Simulation summary

We ran rev-vdW-DF2 on monoclinic niobium diphosphide in C2/m and found that its phonon cutoff frequency ν_max, excluding LO–TO splitting is 446 cm^-1, its zero-point vibrational energy is 0.051 eV/atom and its vibrational entropy S_vib(298 K), per mol f.u. is 64.1 J/(mol K).
When orthorhombic hafnium diphosphide in Pnma is calculated with rev-vdW-DF2, the phonon cutoff frequency ν_max, excluding LO–TO splitting is 397 cm^-1, the zero-point vibrational energy is 0.043 eV/atom and the vibrational entropy S_vib(298 K), per mol f.u. is 78.4 J/(mol K).
When trigonal discandium carbide in P-3m1 is calculated with rev-vdW-DF2, the phonon cutoff frequency ν_max, excluding LO–TO splitting is 581 cm^-1, the zero-point vibrational energy is 0.055 eV/atom and the vibrational entropy S_vib(298 K), per mol f.u. is 63.6 J/(mol K).
When MoCl2 in Cmce is calculated with rev-vdW-DF2, the phonon cutoff frequency ν_max, excluding LO–TO splitting is 371 cm^-1, the zero-point vibrational energy is 0.040 eV/atom and the vibrational entropy S_vib(298 K), per mol f.u. is 87.4 J/(mol K).
When rhombohedral Zn7Nb6 in R-3m is calculated with rev-vdW-DF2, the phonon cutoff frequency ν_max, excluding LO–TO splitting is 296 cm^-1, the zero-point vibrational energy is 0.031 eV/atom and the vibrational entropy S_vib(298 K), per mol f.u. is 422.7 J/(mol K).
When monoclinic tantalum tetrachloride in C2/m is calculated with rev-vdW-DF2, the phonon cutoff frequency ν_max, excluding LO–TO splitting is 391 cm^-1, the zero-point vibrational energy is 0.035 eV/atom and the vibrational entropy S_vib(298 K), per mol f.u. is 166.1 J/(mol K).
When hexagonal Ti2P in P-62m is calculated with rev-vdW-DF2, the phonon cutoff frequency ν_max, excluding LO–TO splitting is 511 cm^-1, the zero-point vibrational energy is 0.047 eV/atom and the vibrational entropy S_vib(298 K), per mol f.u. is 71.5 J/(mol K).
When tetragonal pentavanadium trisilicide in I4/mcm is calculated with rev-vdW-DF2, the phonon cutoff frequency ν_max, excluding LO–TO splitting is 540 cm^-1, the zero-point vibrational energy is 0.051 eV/atom and the vibrational entropy S_vib(298 K), per mol f.u. is 172.6 J/(mol K).
When monoclinic tungsten tetrachloride in C2/m is calculated with rev-vdW-DF2 (remark: has imaginary modes), the phonon cutoff frequency ν_max, excluding LO–TO splitting is 387 cm^-1, the zero-point vibrational energy is 0.037 eV/atom and the vibrational entropy S_vib(298 K), per mol f.u. is 156.9 J/(mol K).
We ran rev-vdW-DF2 on C40 niobium disilicide and found that its phonon cutoff frequency ν_max, excluding LO–TO splitting is 397 cm^-1, its zero-point vibrational energy is 0.049 eV/atom and its vibrational entropy S_vib(298 K), per mol f.u. is 66.1 J/(mol K).
When Ni3Al4 in Ia-3d is calculated with rev-vdW-DF2, the phonon cutoff frequency ν_max, excluding LO–TO splitting is 402 cm^-1, the zero-point vibrational energy is 0.045 eV/atom and the vibrational entropy S_vib(298 K), per mol f.u. is 171.1 J/(mol K).
When orthorhombic WOI3 in Pnnm is calculated with rev-vdW-DF2 (remark: open d shells are described poorly without a U), the phonon cutoff frequency ν_max, excluding LO–TO splitting is 841 cm^-1, the zero-point vibrational energy is 0.031 eV/atom and the vibrational entropy S_vib(298 K), per mol f.u. is 201.2 J/(mol K).
When orthorhombic Ir3Si4 in Pnma is calculated with rev-vdW-DF2, the phonon cutoff frequency ν_max, excluding LO–TO splitting is 482 cm^-1, the zero-point vibrational energy is 0.046 eV/atom and the vibrational entropy S_vib(298 K), per mol f.u. is 184.2 J/(mol K).
We ran rev-vdW-DF2 on CsCl-type rhodium aluminide and found that its phonon cutoff frequency ν_max, excluding LO–TO splitting is 394 cm^-1, its zero-point vibrational energy is 0.042 eV/atom and its vibrational entropy S_vib(298 K), per mol f.u. is 51.7 J/(mol K).
We ran rev-vdW-DF2 on rhombohedral ditungsten nitride in R-3m and found that its phonon cutoff frequency ν_max, excluding LO–TO splitting is 602 cm^-1, its zero-point vibrational energy is 0.050 eV/atom and its vibrational entropy S_vib(298 K), per mol f.u. is 77.4 J/(mol K).
We ran rev-vdW-DF2 on alpha-tungsten hexachloride (remark: has imaginary modes) and found that its phonon cutoff frequency ν_max, excluding LO–TO splitting is 392 cm^-1, its zero-point vibrational energy is 0.033 eV/atom and its vibrational entropy S_vib(298 K), per mol f.u. is 253.4 J/(mol K).
When orthorhombic tungsten(VI) dichloride dioxide in Pmc21 is calculated with rev-vdW-DF2 (remark: has imaginary modes), the phonon cutoff frequency ν_max, excluding LO–TO splitting is 1052 cm^-1, the zero-point vibrational energy is 0.055 eV/atom and the vibrational entropy S_vib(298 K), per mol f.u. is 136.8 J/(mol K).
When monoclinic Al4W in Cm is calculated with rev-vdW-DF2, the phonon cutoff frequency ν_max, excluding LO–TO splitting is 427 cm^-1, the zero-point vibrational energy is 0.044 eV/atom and the vibrational entropy S_vib(298 K), per mol f.u. is 128.1 J/(mol K).
We ran rev-vdW-DF2 on orthorhombic ruthenium diboride (remark: has imaginary modes) and found that its phonon cutoff frequency ν_max, excluding LO–TO splitting is 817 cm^-1, its zero-point vibrational energy is 0.086 eV/atom and its vibrational entropy S_vib(298 K), per mol f.u. is 40.8 J/(mol K).
When C54-titanium disilicide is calculated with rev-vdW-DF2, the phonon cutoff frequency ν_max, excluding LO–TO splitting is 425 cm^-1, the zero-point vibrational energy is 0.050 eV/atom and the vibrational entropy S_vib(298 K), per mol f.u. is 63.9 J/(mol K).
When monoclinic zirconium tetrachloride in P2/c is calculated with rev-vdW-DF2 (remark: has imaginary modes), the phonon cutoff frequency ν_max, excluding LO–TO splitting is 400 cm^-1, the zero-point vibrational energy is 0.032 eV/atom and the vibrational entropy S_vib(298 K), per mol f.u. is 184.1 J/(mol K).
When monoclinic tantalum pentachloride in C2/m is calculated with rev-vdW-DF2 (remark: has imaginary modes), the phonon cutoff frequency ν_max, excluding LO–TO splitting is 401 cm^-1, the zero-point vibrational energy is 0.033 eV/atom and the vibrational entropy S_vib(298 K), per mol f.u. is 220.2 J/(mol K).
When rhombohedral vanadium(III) bromide in R-3 is calculated with rev-vdW-DF2 (remark: open d shells are described poorly without a U), the phonon cutoff frequency ν_max, excluding LO–TO splitting is 260 cm^-1, the zero-point vibrational energy is 0.024 eV/atom and the vibrational entropy S_vib(298 K), per mol f.u. is 163.6 J/(mol K).
We ran rev-vdW-DF2 on orthorhombic zirconium(IV) nitride in Pnma and found that its phonon cutoff frequency ν_max, excluding LO–TO splitting is 762 cm^-1, its zero-point vibrational energy is 0.067 eV/atom and its vibrational entropy S_vib(298 K), per mol f.u. is 130.6 J/(mol K).
We ran rev-vdW-DF2 on orthorhombic platinum silicide and found that its phonon cutoff frequency ν_max, excluding LO–TO splitting is 402 cm^-1, its zero-point vibrational energy is 0.037 eV/atom and its vibrational entropy S_vib(298 K), per mol f.u. is 64.6 J/(mol K).
When tetragonal dicobalt boride in I4/mcm is calculated with rev-vdW-DF2, the phonon cutoff frequency ν_max, excluding LO–TO splitting is 526 cm^-1, the zero-point vibrational energy is 0.055 eV/atom and the vibrational entropy S_vib(298 K), per mol f.u. is 64.1 J/(mol K).
When epsilon-tantalum nitride in P-62m is calculated with rev-vdW-DF2, the phonon cutoff frequency ν_max, excluding LO–TO splitting is 696 cm^-1, the zero-point vibrational energy is 0.073 eV/atom and the vibrational entropy S_vib(298 K), per mol f.u. is 37.1 J/(mol K).
When orthorhombic cobalt monophosphide in Pnma is calculated with rev-vdW-DF2, the phonon cutoff frequency ν_max, excluding LO–TO splitting is 432 cm^-1, the zero-point vibrational energy is 0.050 eV/atom and the vibrational entropy S_vib(298 K), per mol f.u. is 44.4 J/(mol K).
We ran rev-vdW-DF2 on B2 nickel monoaluminide and found that its phonon cutoff frequency ν_max, excluding LO–TO splitting is 362 cm^-1, its zero-point vibrational energy is 0.042 eV/atom and its vibrational entropy S_vib(298 K), per mol f.u. is 53.2 J/(mol K).
We ran rev-vdW-DF2 on orthorhombic Ti5P3 in Pnma and found that its phonon cutoff frequency ν_max, excluding LO–TO splitting is 451 cm^-1, its zero-point vibrational energy is 0.048 eV/atom and its vibrational entropy S_vib(298 K), per mol f.u. is 186.8 J/(mol K).
When Ta2P in Pnnm is calculated with rev-vdW-DF2, the phonon cutoff frequency ν_max, excluding LO–TO splitting is 427 cm^-1, the zero-point vibrational energy is 0.039 eV/atom and the vibrational entropy S_vib(298 K), per mol f.u. is 89.7 J/(mol K).
When cubic Sc4C3 in I-43d is calculated with rev-vdW-DF2, the phonon cutoff frequency ν_max, excluding LO–TO splitting is 636 cm^-1, the zero-point vibrational energy is 0.062 eV/atom and the vibrational entropy S_vib(298 K), per mol f.u. is 130.3 J/(mol K).